Computed values

r2SCAN meta-GGA run on W2NbGe2Si4 [Fmm2] finished: V/N = 14.3 Å^3/atom
SevenNet-l3i5 (machine-learned potential) run on hexagonal AgTaS₂ [P6₃/mmc] finished: V/N = 19.5 Å^3/atom
DFT (PBEsol) run on rhombohedral Ag₃Cs₃AsP [R3m] finished: V/N = 31.1 Å^3/atom
r2SCAN meta-GGA run on orthorhombic Au₂Pt₃Cr₃ [Cmmm] (remark: not the ground state) finished: V/N = 15.6 Å^3/atom
r2SCAN meta-GGA run on tetragonal PdTiZr [P4/nmm] finished: V/N = 18.0 Å^3/atom
r2SCAN meta-GGA run on orthorhombic Pd₂MgCa₂ [Immm] finished: V/N = 22.7 Å^3/atom
r2SCAN+rVV10 run on rhombohedral RhCr₂N [R3m] finished: V/N = 10.3 Å^3/atom
MACE-MPA-0 (machine-learned potential) run on monoclinic Cu₃Au₂Ni₄ [C2/m] finished: V/N = 12.9 Å^3/atom